1. otherwise H-covered Si(001)-2×1, reaction GeH4(g) → GeH3* + H* (dissociative adsorption) at the two atoms of one dimer (bare Ge and bare Ge), 2.36 nm² cell: r2SCAN+rVV10 (remark: this method missed its lab check on barriers) activation barrier (from the adsorbed state) 0.55 eV, transition-state energy (relative to the separated reactants) 0.22 eV, reverse barrier 2.17 eV, overall barrier (largest rise from any state to a later one) 0.55 eV
2. clean TiN(100), reaction AlMe3 → C3H8Al* + H* (by C-H scission, on the surface's metal atoms; AlMe3 = trimethylaluminium), lateral cell area: 1.16 nm²: RPBE//r2SCAN+rVV10 (remark: r2SCAN+rVV10 missed its lab check on barriers) activation barrier (from the adsorbed state) 2.02 eV, transition-state energy (relative to the separated reactants) 1.52 eV
3. amorphous Si$_{3}$N$_{4}$ film surface with NH$_{2}$ and NH site densities of 4.3 and 4.3 nm⁻², respectively, reaction N-H* + Hf(NEtMe)4 → N-Hf(NEtMe)3* + HNEtMe (Hf(NEtMe)4 = tetrakis(ethylmethylamido)hafnium) at a full inhibitor layer of acetic acid (bound by AcOH + NH2* → C2H3O2* + NH3; 4.3 per nm²), lateral cell area: 1.16 nm²: rev-vdW-DF2//r2SCAN+rVV10 (remark: not checked against measurements; crowded by its periodic images; its edge-sharing tetrahedra may be unusually reactive; one patch of a glass that a learned potential made; the slab has a lower form) activation barrier (from the adsorbed state) 1.99 eV
4. Si(100)-(2×1), with one H on each dimer atom, reaction Si-H* + Hf(MeCp)2Me(OMe) → Si-Hf(MeCp)2(OMe)* + CH4 (Hf(MeCp)2Me(OMe) = methoxo(methyl)bis(methylcyclopentadienyl)hafnium), 1.18 nm² cell: rev-vdW-DF2//r2SCAN+rVV10 (remark: r2SCAN+rVV10 missed its lab check on barriers) activation barrier (from the adsorbed state) 1.30 eV, transition-state energy (relative to the separated reactants) 0.65 eV
5. single-silanol-terminated (101) surface of α-cristobalite SiO$_{2}$ with a hydroxyl density of 4.9 nm⁻², etch step (*O)3Si(OCH3) + HCl(g) → (*O)2SiCl(OCH3) + *OH (HCl breaking the Si-O back bond), periodic slab with a lateral area of 1.63 nm²: r2SCAN+rVV10 (remark: this method missed its lab check on barriers) activation barrier (from the adsorbed state) 1.65 eV, transition-state energy (relative to the separated reactants) 1.15 eV, reverse barrier 0.32 eV
6. InP(110) surface without adsorbates, reaction Zn (adatom) + In (top layer) → Zn (top layer) + In (adatom) (an adatom's exchange into the top layer), 1.47 nm² slab cell: RPBE//r2SCAN+rVV10 (remark: not checked against measurements) activation barrier 1.09 eV, reverse barrier 1.48 eV
7. Ru (0001), bare, reaction SiMe2Cl2 → C2H5Cl2Si* + H* (by C-H scission; SiMe2Cl2 = dichlorodimethylsilane), lateral cell area: 1.01 nm²: RPBE//r2SCAN+rVV10 (remark: r2SCAN+rVV10 missed its lab check on barriers) activation barrier (from the adsorbed state) 0.85 eV, transition-state energy (relative to the separated reactants) 1.38 eV
8. Ge(100)-(2×1):H, one H per surface dimer atom, reaction Ge-H* + BCl3 → Ge-BCl2* + HCl (ligand exchange on a hydrogen-ended surface), 1.28 nm² slab cell: rev-vdW-DF2//r2SCAN+rVV10 (remark: not checked against measurements) activation barrier (from the adsorbed state) 1.30 eV, transition-state energy (relative to the separated reactants) 1.01 eV, reverse barrier (from the adsorbed products) 0.71 eV, overall barrier (largest rise from any state to a later one, desorption included) 1.30 eV
9. adsorbate-free, TiO$_{2}$-terminated (001) slab of tetragonal SrTiO$_{3}$, etch step *TiF + HF(g) → *TiF-F + H (on 1 O) (HF splitting its H-F bond; once the site has reacted with 1 HF), lateral cell area of 1.21 nm²: RPBE//r2SCAN+rVV10 (remark: not checked against measurements; a barrierless path may exist; a higher saddle may lie on the way; a lower path may exist; a surface atom is also pulled from its site) activation barrier (from the adsorbed state) 0.77 eV, transition-state energy (relative to the separated reactants) 0.37 eV, reverse barrier 1.24 eV
10. amorphous Al$_{2}$O$_{3}$ with 7.2 OH/nm², reaction O-H* + Ru(cymene)(chd) → O-Ru(chd)(cymene·H)* (Ru(cymene)(chd) = (1,3-cyclohexadiene)(p-cymene)ruthenium), lateral cell area: 1.11 nm²: HSE06-D3(BJ)//r2SCAN+rVV10 (remark: r2SCAN+rVV10 missed its lab check on barriers; a lower path may exist; an approximate top, which may be no true saddle; crowded by its periodic images; includes a surface proton's move; one patch of a glass that a learned potential made; the slab has a lower form) activation barrier (from the adsorbed state) 2.31 eV
11. bare Mo(110) facet, reaction MoF6 → MoF5* + F* (dissociative adsorption), 1.12 nm² slab cell: rev-vdW-DF2//r2SCAN+rVV10 (remark: r2SCAN+rVV10 missed its lab check on barriers; a barrierless path may exist; a higher saddle may lie on the way; a lower path may exist; a structure isn't fully relaxed; other bonds change too; the path was followed in a higher electronic state; the saddle covers only a later part of the step) activation barrier (from the start of the path) 2.48 eV, transition-state energy (relative to the separated reactants) -2.72 eV, reverse barrier 2.15 eV
12. native oxide of tungsten, modeled as amorphous WO$_{3}$ with 4.1 OH per nm², reaction O-H* + HfCp2Me2 → O-Hf(C5H5)2Me* + CH4 (HfCp2Me2 = bis(cyclopentadienyl)dimethylhafnium), lateral cell area: 1.46 nm²: rev-vdW-DF2//r2SCAN+rVV10 (remark: r2SCAN+rVV10 missed its lab check on barriers; a lower path may exist; one patch of a glass that a learned potential made) activation barrier (from the adsorbed state) 0.12 eV, transition-state energy (relative to the separated reactants) -0.71 eV
13. 4H-SiC(0001), with one OH on each top Si atom, reaction O-H* + SiMe3(NMe2) → O-SiMe3* + HNMe2 (first ligand exchange), 0.98 nm² slab cell: ωB97M-V//r2SCAN+rVV10 (remark: r2SCAN+rVV10 missed its lab check on barriers; on the hexagonally stacked one of this polytype's two terraces) activation barrier (from the adsorbed state) 1.69 eV, transition-state energy (relative to the separated reactants) 1.04 eV, reverse barrier (from the adsorbed products) 2.17 eV, overall barrier (largest rise from any state to a later one, desorption included) 1.69 eV
14. amorphous Si2N2O with 1.7 NH2, 3.4 OH and 3.4 NH per nm², reaction O-H* + Ru(EtCp)2 → O-Ru(EtCp)* + EtCpH (Ru(EtCp)2 = bis(ethylcyclopentadienyl)ruthenium), 1.18 nm² cell: HSE06-D3(BJ)//r2SCAN+rVV10 (remark: r2SCAN+rVV10 missed its lab check on barriers; its edge-sharing tetrahedra may be unusually reactive; one patch of a glass that a learned potential made; the slab has a lower form) activation barrier (from the adsorbed state) 2.35 eV, transition-state energy (relative to the separated reactants) 1.29 eV
15. Rh(111) with 4.0 F per nm² on its terrace, etch step *RhF3 + *F → RhF4(g) (the Rh is an adatom, and takes F from the terrace), 0.99 nm² cell: r2SCAN+rVV10 (remark: not checked against measurements; a higher saddle may lie on the way; r2SCAN+rVV10's magnetism here may be an artefact) activation barrier 0.30 eV, reverse barrier (from the adsorbed products) 0.67 eV
16. otherwise H-covered diamond(001)-2×1, reaction C2H4(g) → C2H4* (addition to dangling bonds; one C atom bonds to the bare site) at a bare C atom, with an H-terminated C neighbour, 1.01 nm² supercell: rev-vdW-DF2//r2SCAN+rVV10 (remark: r2SCAN+rVV10 missed its lab check on barriers) activation barrier (from the adsorbed state) 0.08 eV, transition-state energy (relative to the separated reactants) -0.09 eV, reverse barrier 0.93 eV, overall barrier (largest rise from any state to a later one) 0.08 eV